Simulation summary

## hexagonal Pt2InBi (P-6m2)
r²SCAN results
resistivity at 300 K: 11.7 μΩ cm